compound & functional & remark & dissociation energy at 0 K [eV] \\
\hline
the gas-phase dissociation SiF(OH)2⁺ → SiF(OH) + OH⁺ & ωB97M-V//ωB97X-D3(BJ) & not checked against measurements & 8.85 \\